DFT results

Within DFT-r2SCAN, ThScAl [I4/mmm] is found to have a net spin moment of 0.00 μ_B/atom.
Within r2SCAN+U, KBiFe₂O₅ [P3, trigonal] (remark: the magnetic order is undecided) is found to have a net spin moment of 0.00 μ_B/atom.